1. Cu₂ZnSiSe₂S₂ (P1, #1), temperature: 300, bands: hse06, carriers: holes, doping: 19: AMSET without the carriers' screening of phonons (r2SCAN's bands fitted to HSE06's, with spin-orbit coupling) mobility of holes at 300 K by AMSET 72 cm²/(V s), mobility of holes at 300 K by AMSET along the second-best axis 46 cm²/(V s), share of polar phonons in the pure crystal's scattering of holes at 300 K 95 %, rate at which polar phonons scatter holes in the pure crystal at 300 K 33.0 per ps, mobility with 10¹⁹ holes per cm³ at 300 K by AMSET 33 cm²/(V s), conductivity with 10¹⁹ holes per cm³ at 300 K by AMSET 53 S/cm
2. Sc₂SeS₂ (Immm, #71): AMSET (r2SCAN's bands fitted to HSE06's, with spin-orbit coupling) mobility of holes at 300 K by AMSET 98 cm²/(V s), peak power factor with holes at 300 K by AMSET 15.2 μW/(cm K²), Seebeck coefficient with 10¹⁹ holes per cm³ at 300 K by AMSET 186 μV/K, peak figure of merit with holes at 300 K for an assumed lattice 0.23, mobility of holes at 300 K by AMSET along the second-best axis 61 cm²/(V s), rate at which polar phonons scatter holes in the pure crystal at 300 K 41.4 per ps